Calculated properties

ordered BaZn2AlSi0.5Ge0.5 (Amm2, orthorhombic), under uniaxial strain of -2.25% in the [001] direction
functional: r2SCAN
lowest optical phonon at the zone centre (negative if imaginary): 53.24 cm⁻¹

BiCa2OSbSr2 (I4mm, tetragonal), under uniaxial strain of -1% in the [001] direction
functional: r2SCAN
remark: without LO-TO splitting
highest zone-center phonon: 300 cm-1

Sc2Se4Ti (Cmmm, orthorhombic), lattice parameters set to Sc2HfSe4 values
functional: HISS
largest spin moment on one atom: 1.210 μB

MoPAs (Cmc21)
functional: vdW-DF3-opt2
density of states within about 0.2 eV of the Fermi level: 0.180 states/eV per atom

CaCu4Pd (F-43m, cubic), lattice parameters set to CaPdAg4 values
functional: OFR2
density of states within about 0.2 eV of the Fermi level: 0.349 states/eV per atom

LaNi2P2 (I4/mmm, tetragonal), under an applied pressure of 6 GPa
functional: vdW-DF2
lowest optical phonon at the zone centre (negative if imaginary): 65.66 cm⁻¹

BiO8SSb5 (P1, triclinic)
functional: optPBE-vdW
formation energy: -1.32 eV/atom

Ti2TaW2N5 (P3m1)
functional: OFR2
computed band gap: 0.00 eV

BaSiTeO6 (P-6c2)
functional: SevenNet-l3i5 (machine-learned potential)
bulk modulus: 101 GPa

ordered BaAuAgSn1.5Ge0.5 (C2, monoclinic)
functional: r2SCAN
bulk modulus: 60 GPa

BeCd3S4 (P-43m, cubic)
functional: HSE06
computed band gap: 2.60 eV

N4Na2TiW (I-4, tetragonal)
functional: HSE06
density: 4.693 g/cm³
mean distance to the nearest neighbour: 2.018 Å
lattice constant a: 5.258 Å
lattice constant c: 8.541 Å
mean distance from Na to its 4 nearest neighbours: 2.485 Å